DFT results

Formula & Space group & System & Method & N(E) within ~0.2 eV of E$_{F}$ [states/eV per atom] & E$_{strained}$ − E$_{unstrained}$ [meV atom⁻¹] & Mean in-plane stress σ$_{∥}$ (positive = tensile) [GPa] \\
\hline
Ca3PdGa3Ge2 & P-62m & +3% biaxial strain in the (0001) plane, other dimensions held & PBEsol & 0.316 & 14.38 & 3.924 \\